When an O atom (bonded to 2 In and 1 Zn at 1.97 to 2.17 Å) in amorphous InGaZnO4 quenched at 3 K/ps (defect-free, quenched sample 1) is calculated with DFT (r2SCAN) (remark: such values missed their lab check; a learned potential made the glass), the ¹⁷O C_Q is 4.29 MHz and the η (EFG) is 0.60.